Within r2SCAN, Ti₄Nb₂C₃N₃ [Pm, #6] (biaxial ε∥ = -0.8%, (001) plane) is found to have a lattice constant a of 5.284 Å, a lattice constant b of 3.039 Å, a lattice constant c of 7.587 Å, a density of 6.205 g/cm³, a mean distance to the nearest neighbour of 2.137 Å and a shortest distance from C to its first shell of neighbours of 2.111 Å.
Within PBE, Ti₂NP [R3̄m, #166] is found to have a formation energy of -1.31 eV per atom.
Within PBEsol, a sheet of Hf3S5Se (+1.5% biaxial strain in its plane) is found to have an electron effective mass of 0.42 electron masses.
Within PBE+D3(BJ), chalcopyrite CuInTe₂ (biaxial ε∥ = -0.75%, (100) plane) (remark: doubtful: the gap is so narrow that the bands may be crossed or inverted) is found to have a calculated band gap of 0.09 eV. In experiments on unstrained CuInTe2 (chalcopyrite, I-42d), the band gap is 0.95 eV (298 K).
NbRuIrCo [Pmmm] was studied in MACE-MPA-0 (machine-learned potential), where its bulk modulus equals 280 GPa.
Within HSEsol, KBiTi₂O₆ [Fm3̄m, #225] (cell parameters taken from KBiZr₂O₆) is found to have a calculated band gap of 2.00 eV. As measured, unstrained K0.5Bi0.5TiO3 (alloy, P4mm) has an optical gap of 3.01 eV (ceramic, direct-gap Tauc plot, UV-visible Tauc plot).
Hg₂CuP [Cmcm, #63] was studied in PBEsol (remark: doubtful), where its density of states within about 0.2 eV of the Fermi level equals 0.345 states/eV per atom.
Within PBEsol, tetragonal BaTiO3 [P4mm] (+1% biaxial strain in the (001) plane) is found to have an energy relative to the unstrained cell of 2.224 meV/atom and a mean in-plane stress, positive in tension of 2.966 GPa.
Within rVV10, W2MoN3 [P3m1] (+2% biaxial strain in the (0001) plane) is found to have a volume of 12.4 Å³ per atom.
wurtzite AlSb was studied in r2SCAN, where its formation energy equals -0.26 eV per atom. Experimentally, AlSb (F-43m) has a formation enthalpy of -50.2 kJ/mol.
HfSi2 [Fm-3m] was studied in PBEsol, where its density of states within about 0.2 eV of the Fermi level equals 0.732 states/eV per atom, its mean Fermi velocity equals 4.486 10⁵ m/s and its energy relative to the Cmcm structure equals 867.2 meV/atom.
Within PET-OMat-S (machine-learned potential), ordered In₀.₂₅Al₀.₇₅P₀.₂₅As₀.₇₅ [Pm, #6] (-1.6% axial strain in the [001] direction) is found to have a volume of 24.0 Å³ per atom.